First-principles data

When one H2 molecule in amorphous HfSiO4 (at one cell's lowest site, centred 2.63 Å from the nearest atom of the undisturbed glass, closest contact H to O 2.26 Å) is calculated with PBE0-D3(BJ) on r2SCAN+rVV10 geometries (remark: not checked against measurements; a learned potential made the glass), the ΔE_sol (free gas → dissolved state, negative if exothermic) is -0.19 eV.
When the V_Si–H complex in hexagonal VSi₂ in P6₂22 (H next to 2 V and 1 Si, including the vacancy's formation, H taken from H2 gas, removed Si referred to the pure element) is calculated with PBEsol on rescaled r2SCAN geometries (remark: not checked against measurements), the solution energy without ZPE correction is 2.23 eV and the zero-point-corrected dissolution energy (zero-point term from r²SCAN) is 2.26 eV.
We ran PBEsol on r2SCAN geometries on interstitial Ru in HfB2 in P6/mmm (remark: not checked against measurements; may not be converged with the cell's size; it pushes an atom of B off its site) and found that its heat of solution of Ru from bulk ruthenium is 9.80 eV.
When amorphous SiO₂ with one added Ge atom (charge +2, Fermi level at mid-gap, mean over cells' lowest sites) is calculated with r2SCAN+rVV10 on r2SCAN geometries (remark: not checked against measurements; a learned potential made the glass), the formation energy with μ_Ge = E(bulk Ge) is 3.65 eV and the E_sol (ref. free Ge atom) is -0.41 eV.
When one H2O molecule in amorphous SiO2 (at one cell's lowest site, centred 2.75 Å from the nearest atom of the undisturbed glass, closest contact H to O 1.89 Å) is calculated with r2SCAN+rVV10 (remark: not checked against measurements; a learned potential made the glass), the ΔE_sol (free gas → dissolved state, negative if exothermic) is -0.51 eV and the ΔZPE of dissolution is 0.09 eV.
We ran r2SCAN+rVV10 on rescaled r2SCAN geometries on Cl bound to a monovacancy in cubic Pd in Fm3̄m (Cl next to 12 Pd, including the vacancy's formation, Cl taken from HCl with release of H2) (remark: not checked against measurements; run without spin, though r2SCAN would give the crystal moments) and found that its solution energy without ZPE correction is 2.06 eV and its zero-point-corrected dissolution energy (zero-point term from r²SCAN) is 2.04 eV.
We ran r2SCAN on r2SCAN+rVV10 geometries on one Kr atom in phosphosilicate glass with one P to eight Si (modelled as Si32P4O74) (at one cell's lowest site, centred 3.29 Å from the nearest atom of the undisturbed glass, closest contact Kr to O 3.32 Å) (remark: not checked against measurements; the glass is a bond-switching model) and found that its ΔE_sol (free gas → dissolved state, negative if exothermic) is -0.08 eV.
We ran DD-PBE0 on r2SCAN geometries on amorphous La₂Si₂O₇ with one added Ru atom (charge -1, Fermi level at mid-gap, mean over cells' lowest sites) (remark: not checked against measurements; a learned potential made the glass) and found that its E_sol (ref. free Ru atom) is -0.32 eV.
We ran r2SCAN on an extra Ga atom in amorphous Si2N2O (charge +1, Fermi level at mid-gap, mean over cells' lowest sites) (remark: not checked against measurements; a learned potential made the glass; the guest binds to a flaw of the glass in some cells) and found that its formation energy with μ_Ga = E(bulk Ga) is 1.11 eV and its E_sol (ref. free Ga atom) is -1.72 eV.
We ran PBEsol on rescaled r2SCAN geometries on the V_N–O complex in tetragonal Ti₂N in P4₂/mnm (O next to 6 Ti, including the vacancy's formation, O taken from O2 gas, removed N referred to the pure element) (remark: not checked against measurements) and found that its solution energy without ZPE correction is -1.39 eV and its zero-point-corrected dissolution energy (zero-point term from r²SCAN) is -1.35 eV.
When an extra Ni atom in amorphous SiO2 (charge +2, Fermi level at mid-gap, mean over cells' lowest sites) is calculated with HSE06 on r2SCAN geometries (remark: not checked against measurements; a learned potential made the glass), the E_sol (ref. free Ni atom) is -0.62 eV.
We ran r2SCAN on an extra In atom in amorphous Si3N4 (charge +3, Fermi level at mid-gap, mean over cells' lowest sites) (remark: not checked against measurements; a learned potential made the glass; the guest binds to a flaw of the glass in some cells) and found that its formation energy with μ_In = E(bulk In) is 4.03 eV and its E_sol (ref. free In atom) is 1.64 eV.
We ran RPBE on r2SCAN geometries on the Co interstitial in orthorhombic NiSi in Pnma (remark: not checked against measurements; it pushes an atom of Ni off its site) and found that its heat of solution of Co from bulk cobalt is 0.50 eV.
When interstitial Sb in a-SiCN:H with 39 at.% H (charge +2, Fermi level at mid-gap, mean over cells' lowest sites) is calculated with r2SCAN+rVV10 on r2SCAN geometries (remark: not checked against measurements; the glass is a bond-switching model), the formation energy with μ_Sb = E(bulk Sb) is 4.27 eV and the E_sol (ref. free Sb atom) is 1.48 eV.
We ran r2SCAN+rVV10 on r2SCAN geometries on an extra Ga atom in fluorosilicate glass (SiOF) with 7% F (charge +1, Fermi level at mid-gap, mean over cells' lowest sites) (remark: not checked against measurements; the glass is a bond-switching model) and found that its formation energy with μ_Ga = E(bulk Ga) is 0.85 eV and its E_sol (ref. free Ga atom) is -2.18 eV.
We ran RPBE on r2SCAN geometries on Ni on Ti's site in TiAl3 in I4/mmm (remark: not checked against measurements) and found that its heat of solution of nickel (references: bulk Ni and bulk Ti) is 1.13 eV.
When the V_Al–N complex in cubic Al₃Sc in Pm3̄m (N next to 3 Al and 2 Sc, including the vacancy's formation, N taken from N2 gas, removed Al referred to the pure element) is calculated with PBEsol on rescaled r2SCAN geometries (remark: not checked against measurements), the solution energy without ZPE correction is 0.25 eV and the zero-point-corrected dissolution energy (zero-point term from r²SCAN) is 0.27 eV.
When one NH3 molecule in hydrogenated silicon nitride glass (SiN:H, H atomic fraction 20%) represented by Si₄₄N₆₂H₂₆ (at one cell's lowest site, centred 1.89 Å from the nearest atom of the undisturbed glass, closest contact H to N 1.78 Å) is calculated with rev-vdW-DF2 on r2SCAN+rVV10 geometries (remark: not checked against measurements; the glass is a bond-switching model; for the intact gas, which may also react with the glass), the ΔE_sol (free gas → dissolved state, negative if exothermic) is -0.68 eV.
We ran r2SCAN+rVV10 on r2SCAN geometries on amorphous Si₄O₅N₂ with one added K atom (charge +1, Fermi level at mid-gap, mean over cells' lowest sites) (remark: not checked against measurements; a learned potential made the glass) and found that its formation energy with μ_K = E(bulk K) is -2.31 eV and its E_sol (ref. free K atom) is -3.23 eV.
We ran optB86b-vdW on r2SCAN geometries on the Al interstitial in trigonal Ta₂C in P3̄m1 (remark: not checked against measurements) and found that its heat of solution of Al from bulk aluminum is 5.17 eV.
When one HCl molecule in SiOCN (amorphous, 11 at% H, model formula Si₄₀O₄₀N₁₈C₁₀H₁₄) (at one cell's lowest site, centred 2.78 Å from the nearest atom of the undisturbed glass, closest contact H to O 1.80 Å) is calculated with PBE0-D3(BJ) on r2SCAN+rVV10 geometries (remark: not checked against measurements; the glass is a bond-switching model; for the intact gas, which may also react with the glass), the ΔE_sol (free gas → dissolved state, negative if exothermic) is -0.50 eV.
We ran PBEsol on r2SCAN geometries on amorphous Ru₃₇Ta₃₇N₂₆ with one added Si atom (relaxed from the largest voids, mean over sites) (remark: not checked against measurements; a learned potential made the glass) and found that its formation energy with μ_Si = E(bulk Si) is 0.30 eV.
When a substitutional Ti impurity in cubic Ir in Fm3̄m is calculated with optB86b-vdW on r2SCAN geometries (remark: not checked against measurements), the heat of solution of Ti from bulk titanium is -2.84 eV.
We ran PBEsol on r2SCAN geometries on Co replacing W in hexagonal WC in P6̄m2 (remark: not checked against measurements) and found that its heat of solution of cobalt (references: bulk Co and bulk W) is 2.69 eV.
When Cu on N's site in TaN in P-6m2 is calculated with optB86b-vdW on r2SCAN geometries (remark: not checked against measurements; may not be converged with the cell's size), the Cu impurity formation energy, referenced to bulk Cu and N₂ is 8.74 eV.
We ran RPBE on rescaled r2SCAN geometries on the V_Ti–F complex in orthorhombic TiSi₂ in Fddd (F next to 1 Si and 1 Ti, including the vacancy's formation, F taken from HF with release of H2, removed Ti referred to the pure element) (remark: not checked against measurements) and found that its solution energy without ZPE correction is 5.06 eV and its zero-point-corrected dissolution energy (zero-point term from r²SCAN) is 5.00 eV.
When Ag on N's site in Nb2N in P-31m (the lowest of the inequivalent sites, rich limits set by the pure elements or spontaneous vacancies, ignoring other compounds) is calculated with RPBE on r2SCAN geometries (remark: not checked against measurements), the solution energy of Ag under Nb-rich conditions, relative to bulk Ag is 5.70 eV and the solution energy of Ag under N-rich conditions, relative to bulk Ag is 8.14 eV.
We ran PBE0-D3(BJ) on r2SCAN+rVV10 geometries on one CH4 molecule in B/P co-doped amorphous silica (3 B and 2 P per 14 Si, Si₂₈B₆P₄O₇₅ supercell) (at one cell's lowest site, centred 2.97 Å from the nearest atom of the undisturbed glass, closest contact H to O 2.52 Å) (remark: not checked against measurements; the glass is a bond-switching model) and found that its ΔE_sol (free gas → dissolved state, negative if exothermic) is -0.26 eV.
We ran r2SCAN on an extra Mo atom in amorphous Ni50Zr50 (relaxed from the largest voids, mean over sites) (remark: not checked against measurements; a learned potential made the glass) and found that its formation energy with μ_Mo = E(bulk Mo) is 0.88 eV and its solution energy at the saddle point of the lowest-barrier hop, relative to bulk Mo is 1.81 eV.
We ran PBEsol on rescaled r2SCAN geometries on the V_Ir–F complex in tetragonal IrO₂ in P4₂/mnm (F next to 2 Ir and 1 O, host O displaced off the lattice sites, including the vacancy's formation, F taken from HF with release of H2, removed Ir referred to the pure element) (remark: not checked against measurements) and found that its solution energy without ZPE correction is 6.54 eV and its zero-point-corrected dissolution energy (zero-point term from r²SCAN) is 6.49 eV.
We ran r2SCAN on Ru on Ta's site in TaC in Fm-3m (remark: not checked against measurements) and found that its heat of solution of ruthenium (references: bulk Ru and bulk Ta) is 3.15 eV.
We ran rev-vdW-DF2 on r2SCAN+rVV10 geometries on one CH4 molecule in organosilicate glass (SiCOH) with CH3/Si = 1/3 (Si₃₀C₁₀O₅₅H₃₀ model) (at one cell's lowest site, centred 2.55 Å from the nearest atom of the undisturbed glass, closest contact H to H 2.41 Å) (remark: not checked against measurements; the glass is a bond-switching model) and found that its ΔE_sol (free gas → dissolved state, negative if exothermic) is -0.26 eV.